First-principles data

[r2SCAN] Ba3Au2 (space group P-3m1, No. 164): abs. cross section per particle volume (small sphere in water, 400–700 nm) = 45 μm²/μm³, abs. cross section per particle volume (small sphere in water, 700–1350 nm) = 8.1 μm²/μm³
[r2SCAN] BaSn2 (space group P63/mmc): abs. cross section per particle volume (small sphere in water, 400–700 nm) = 11 μm²/μm³, abs. cross section per particle volume (small sphere in water, 700–1350 nm) = 3.2 μm²/μm³
[r2SCAN] Ba2Ag2Au (space group Amm2, No. 38): abs. cross section per particle volume (small sphere in water, 400–700 nm) = 36 μm²/μm³, abs. cross section per particle volume (small sphere in water, 700–1350 nm) = 7.6 μm²/μm³
[r2SCAN] BaCuGe (space group P-6m2): abs. cross section per particle volume (small sphere in water, 400–700 nm) = 32 μm²/μm³, abs. cross section per particle volume (small sphere in water, 700–1350 nm) = 4.2 μm²/μm³
[r2SCAN] BaCaAl4 (space group P-3m1, No. 164): abs. cross section per particle volume (small sphere in water, 400–700 nm) = 16 μm²/μm³, abs. cross section per particle volume (small sphere in water, 700–1350 nm) = 4.6 μm²/μm³
[r2SCAN] RhNb4S8 (space group P63/mmc): abs. cross section per particle volume (small sphere in water, 400–700 nm) = 9.3 μm²/μm³, abs. cross section per particle volume (small sphere in water, 700–1350 nm) = 6.5 μm²/μm³
[r2SCAN] BaRh2Zn (space group R3m, No. 160): abs. cross section per particle volume (small sphere in water, 400–700 nm) = 15 μm²/μm³, abs. cross section per particle volume (small sphere in water, 700–1350 nm) = 4.6 μm²/μm³
[r2SCAN] WRh5 (space group Amm2): abs. cross section per particle volume (small sphere in water, 400–700 nm) = 7.7 μm²/μm³, abs. cross section per particle volume (small sphere in water, 700–1350 nm) = 2.4 μm²/μm³
[r2SCAN] Pt5AuSi (space group P4/mmm): abs. cross section per particle volume (small sphere in water, 400–700 nm) = 18 μm²/μm³, abs. cross section per particle volume (small sphere in water, 700–1350 nm) = 4.5 μm²/μm³
[r2SCAN] SrPdCuSb2 (space group I-4m2, No. 119): abs. cross section per particle volume (small sphere in water, 400–700 nm) = 17 μm²/μm³, abs. cross section per particle volume (small sphere in water, 700–1350 nm) = 8.7 μm²/μm³
[r2SCAN] CaScRh (space group P4/nmm, No. 129): abs. cross section per particle volume (small sphere in water, 400–700 nm) = 20 μm²/μm³, abs. cross section per particle volume (small sphere in water, 700–1350 nm) = 5.6 μm²/μm³
[r2SCAN] Ca3Rh2P3 (space group Cmcm, No. 63): abs. cross section per particle volume (small sphere in water, 400–700 nm) = 18 μm²/μm³, abs. cross section per particle volume (small sphere in water, 700–1350 nm) = 7.4 μm²/μm³
[r2SCAN] C15 Laves phase GdRu2 (space group Fd-3m): abs. cross section per particle volume (small sphere in water, 400–700 nm) = 13 μm²/μm³, abs. cross section per particle volume (small sphere in water, 700–1350 nm) = 2.8 μm²/μm³
[r2SCAN] Mg3TiPd2 (space group Fd-3m): abs. cross section per particle volume (small sphere in water, 400–700 nm) = 14 μm²/μm³, abs. cross section per particle volume (small sphere in water, 700–1350 nm) = 3.9 μm²/μm³
[r2SCAN] Ca3Ni2Ge8 (space group Cmmm, No. 65): abs. cross section per particle volume (small sphere in water, 400–700 nm) = 14 μm²/μm³, abs. cross section per particle volume (small sphere in water, 700–1350 nm) = 5.5 μm²/μm³
[r2SCAN] CaPdZnAl (space group R3m, No. 160): abs. cross section per particle volume (small sphere in water, 400–700 nm) = 42 μm²/μm³, abs. cross section per particle volume (small sphere in water, 700–1350 nm) = 4.6 μm²/μm³
[r2SCAN] ScZrPd2 (space group Cmcm, No. 63): abs. cross section per particle volume (small sphere in water, 400–700 nm) = 22 μm²/μm³, abs. cross section per particle volume (small sphere in water, 700–1350 nm) = 5.6 μm²/μm³
[r2SCAN] MnPtGa (space group P-6m2, No. 187): abs. cross section per particle volume (small sphere in water, 400–700 nm) = 17 μm²/μm³, abs. cross section per particle volume (small sphere in water, 700–1350 nm) = 7.3 μm²/μm³
[r2SCAN] Hf2PdGa2 (space group P4/mbm, No. 127): abs. cross section per particle volume (small sphere in water, 400–700 nm) = 12 μm²/μm³, abs. cross section per particle volume (small sphere in water, 700–1350 nm) = 5.4 μm²/μm³
[r2SCAN] MgRh3Ga2 (space group P4/mmm, No. 123): abs. cross section per particle volume (small sphere in water, 400–700 nm) = 17 μm²/μm³, abs. cross section per particle volume (small sphere in water, 700–1350 nm) = 6.4 μm²/μm³
[r2SCAN] YScAl2 (space group Fm-3m, No. 225): abs. cross section per particle volume (small sphere in water, 400–700 nm) = 13 μm²/μm³, abs. cross section per particle volume (small sphere in water, 700–1350 nm) = 3.0 μm²/μm³
[r2SCAN] MoRu7 (space group P-6m2): abs. cross section per particle volume (small sphere in water, 400–700 nm) = 5.9 μm²/μm³, abs. cross section per particle volume (small sphere in water, 700–1350 nm) = 2.7 μm²/μm³
[r2SCAN] Zn3Al12Ge (space group P4/mmm, No. 123): abs. cross section per particle volume (small sphere in water, 400–700 nm) = 3.0 μm²/μm³, abs. cross section per particle volume (small sphere in water, 700–1350 nm) = 1.0 μm²/μm³
[r2SCAN] Ru2Ir (space group C2/m, No. 12): abs. cross section per particle volume (small sphere in water, 400–700 nm) = 5.7 μm²/μm³, abs. cross section per particle volume (small sphere in water, 700–1350 nm) = 3.1 μm²/μm³
[r2SCAN] BaMg2GaSi (space group I4mm, No. 107): abs. cross section per particle volume (small sphere in water, 400–700 nm) = 16 μm²/μm³, abs. cross section per particle volume (small sphere in water, 700–1350 nm) = 6.2 μm²/μm³
[r2SCAN] Y2Au3Zn4Ga (space group P-4m2, No. 115): abs. cross section per particle volume (small sphere in water, 400–700 nm) = 25 μm²/μm³, abs. cross section per particle volume (small sphere in water, 700–1350 nm) = 3.6 μm²/μm³
[r2SCAN] YCu6Al6 (space group Immm, No. 71): abs. cross section per particle volume (small sphere in water, 400–700 nm) = 14 μm²/μm³, abs. cross section per particle volume (small sphere in water, 700–1350 nm) = 5.0 μm²/μm³
[r2SCAN] Sr5Ga2Al3Sn (space group P-6m2): abs. cross section per particle volume (small sphere in water, 400–700 nm) = 16 μm²/μm³, abs. cross section per particle volume (small sphere in water, 700–1350 nm) = 4.3 μm²/μm³
[r2SCAN] NiPtCu6 (space group P4/mmm, No. 123): abs. cross section per particle volume (small sphere in water, 400–700 nm) = 19 μm²/μm³, abs. cross section per particle volume (small sphere in water, 700–1350 nm) = 4.2 μm²/μm³
[r2SCAN] Zr3CBi (space group Cmmm): abs. cross section per particle volume (small sphere in water, 400–700 nm) = 15 μm²/μm³, abs. cross section per particle volume (small sphere in water, 700–1350 nm) = 6.0 μm²/μm³
[r2SCAN] Mg3IrSi3 (space group C2/m, No. 12): abs. cross section per particle volume (small sphere in water, 400–700 nm) = 13 μm²/μm³, abs. cross section per particle volume (small sphere in water, 700–1350 nm) = 6.3 μm²/μm³
[r2SCAN] Zr4PdZn3 (space group P4/mmm, No. 123): abs. cross section per particle volume (small sphere in water, 400–700 nm) = 17 μm²/μm³, abs. cross section per particle volume (small sphere in water, 700–1350 nm) = 4.8 μm²/μm³